Computed values

At the LDA level, YAlO3 (R-3c) shows a highest Γ-point phonon frequency of the simulation cell of 786.3 1/cm.

At the PBEsol level, the neutral In vacancy (V$_{In}$) (next to 3 As and 1 P) in In$_{2}$GaPAs$_{2}$ (Cm, no. 8) (supercell size: 36 atoms, reference: pure elements) (remark: doubtful) shows a formation energy of 3.29 eV.

According to PBE, the neutral Ga vacancy (V$_{Ga}$) in ordered Zr$_{2}$Ga$_{0.5}$Al$_{0.5}$C (P$\bar{6}$m2, no. 187) (supercell size: 32 atoms, reference: pure elements) has a formation energy of 2.44 eV.

According to revPBE, the (11-20) surface of In2AlAs3 (P3m1) (4.3 Å film) has an electron affinity (EA) of 3.47 eV.